Simulation summary

Si0.5Ge0.5(100)-(2×1):Cl surface with one Cl bonded to each dimer atom, recoil ejection of GeCl from the surface, kick along the outward normal to the group GeCl as a whole, which has 3 Ge-Si bonds to the surface and whose Ge lies 2.09 Å below the highest atom, 1.22 nm² cell at 0 K; r2SCAN molecular dynamics (remark: not checked against measurements); estimated outward kinetic energy E_k retained by GeCl after ejection by a recoil of 7.903 eV: 0.08 eV